PBEsol run on hexagonal scandium indium selenide ScInSe2 (space group P6_3/mmc), -1% biaxial strain in the (0001) plane finished: energy relative to the unstrained cell = 1.370 meV/atom, mean in-plane stress, positive in tension = -0.926 GPa
r2SCAN run on hexagonal lanthanum indium oxide LaInO3 (space group P6_3/mmc), -1% uniaxial strain along [11-20] finished: energy relative to the unstrained cell = 0.666 meV/atom, uniaxial stress, positive in tension = -1.364 GPa
HSE06 run on tetragonal ordered Zn0.5Cd0.5O (space group P4/mmm), +3.6% uniaxial strain along [001] finished: energy relative to the unstrained cell = 5.639 meV/atom, uniaxial stress, positive in tension = 4.140 GPa
LDA run on InS (space group Pnnm), -1.5% biaxial strain in the (010) plane (remark: doubtful: it relaxed to a cell whose proportions differ from the given one's by over 8%) finished: energy relative to the unstrained cell = 2.120 meV/atom, mean in-plane stress, positive in tension = -0.966 GPa